DFT results

formula; symmetry; system; theory; result
triclinic NiNbF8; P-1, No. 2; -; r2SCAN+U+rVV10; ΔEf -2.72 eV per atom
triclinic SrMo2SnAs6; P-1, No. 2; -; r2SCAN meta-GGA; "mass per unit volume 6.56 g/cm3; decomposition energy ΔEd (compound minus competing phases) 109 meV atom⁻¹; cohesive energy of the solid 3.71 eV per atom; electronic density of states at the Fermi level N(EF) 0.35 per eV per atom"
Be2SiO4; I-4; (110) surface; r2SCAN meta-GGA; IP 8.11 eV
monoclinic BeB10CAs2; Cm, No. 8; -; diffusion Monte Carlo on cohesion (with LDA's fixed nodes); DMC atomization energy per atom 5.59 eV per atom
orthorhombic Y2Cr3Sn5; Amm2, No. 38; -; r2SCAN meta-GGA; ΔEf -0.32 eV per atom
hexagonal Ti2MoFe6; P-62m, No. 189; -; r2SCAN meta-GGA; "mass per unit volume 7.36 g/cm3; decomposition energy ΔEd (compound minus competing phases) 71 meV atom⁻¹; cohesive energy of the solid 4.85 eV per atom; electronic density of states at the Fermi level N(EF) 0.65 per eV per atom"
triclinic CaVC; P-1, No. 2; -; r2SCAN meta-GGA; "mass per unit volume 2.73 g/cm3; decomposition energy ΔEd (compound minus competing phases) 85 meV atom⁻¹; cohesive energy of the solid 5.13 eV per atom; electronic density of states at the Fermi level N(EF) 0.47 per eV per atom"
tetragonal Ti4CrC5; I4/m, No. 87; -; r2SCAN meta-GGA; total magnetic moment per atom 0.00 μ_B/atom
ScAs3Se6; C2/c; -; r2SCAN+rVV10; total magnetic moment per atom 0.00 μ_B/atom
Au2RuMoO6; P3; -; r2SCAN+U; ΔEf -1.04 eV per atom
orthorhombic NaRuO3; Pnma, No. 62; -; HSE06 hybrid DFT; calculated band gap Eg 1.40 eV
monoclinic Sr5VSb4; C2, No. 5; -; r2SCAN meta-GGA; ΔEf -1.08 eV per atom